With HSE06-D3(BJ)//r2SCAN+rVV10, we obtain for the reaction Zn* + 2 F* + N2H4(g) → Zn vacancy + ZnF2(N2H4)(g) at a top Zn atom (originally bonded to 5 F) on (110) facet of ZnF2 (1.65 nm² surface cell) (remark: not checked against measurements) a ΔE_rxn per atom removed (overall reaction) of 2.56 eV. With LDA on PBEsol geometries, we obtain for random substitution of aluminum by niobium in copper dialuminide (#140) (Al-site fraction 18%, overall site fraction 11.9/100) a g(EF), electronic density of states per atom at the Fermi level of 0.43 states/(eV atom). With r2SCAN+rVV10//rev-vdW-DF2, we obtain for the reaction Mo(PF3)6* → Mo(PF3)5* + PF3* on Si-terminated tetragonal MoSi2(112) precovered with 2.4 H per nm² (surface cell area 1.65 nm²) (remark: the same calculation in rev-vdW-DF2 missed its lab check on clean surfaces' barriers) an Ea from the adsorbed reactant of 1.40 eV, a saddle-point energy with respect to the gaseous reactant of 0.72 eV and a ΔΔE_TS (covered − clean, each vs. gas phase) of -0.11 eV. Calculations on fluorine trapped by the iridium vacancy in iridium monosilicide (#62) (F coordination: 1 Si + 1 Ir, vacancy E_f included, F ref.: HF with H2 evolved, Ir ref.: pure element) with DFT (r2SCAN) (remark: not checked against measurements) yield a solution energy without ZPE correction of 2.75 eV and a zero-point-corrected energy of solution ΔE_sol of 2.70 eV. Calculations on H_O (one H on an O site) in amorphous In-Si-Zn oxide with In:Si:Zn = 3:1:2 (averaged over sites, EF = CBM, ½O2 and ½H2 references) with hybrid DFT (HSE06) (remark: a learned potential made the glass; not checked against measurements) yield a defect formation energy, q = +1 of 2.95 eV. With LAK on r2SCAN geometries, we obtain for a Zn atom (bonded to 4 O; 3.76 Å from the defect) at interstitial H (charge -1; as H on metal; nearest metals In at 1.8 Å, In at 1.9 Å, Zn at 3.0 Å, In at 3.2 Å and Ga at 3.2 Å) in amorphous In-Ga-Zn oxide (In:Ga:Zn = 3:2:1) (remark: such values missed their lab check; a learned potential made the glass; usually not the lowest form at this charge; includes a lasting rearrangement of the glass) a ⁶⁷Zn quadrupolar coupling constant C_Q of 44.1 MHz. With DFT (r2SCAN), we obtain for Zn at the (21-31) twin boundary in hcp Ru (solute on the Ru site 1.3 Å away from the interface plane, boundary area of 0.93 nm² per solute atom) (remark: this method missed its lab check) an impurity segregation energy with respect to the substitutional position in bulk Ru (negative = attractive) of -0.62 eV. Calculations on the band of the Si-O stretch of OH bonded to Si (mixed with the bend of OH bonded to Si; motion of the slab's own bonds; the higher in wavenumber of 2 such; 5 modes per cell) at the reacting site before the step B-O-H* + HfCl4 → B-O-HfCl3* + HCl (earlier: BCl3 binds at O-H and loses Cl as HCl, then H2O replaces the grafted group's Cl with OH, releasing HCl (twice)) on Q³ α-cristobalite SiO2(101) surface (4.9 SiOH nm⁻²) (cell area 1.6 nm²) with DFT-PBEsol yield an avg. bond length (stretching bonds) of 1.629 Å.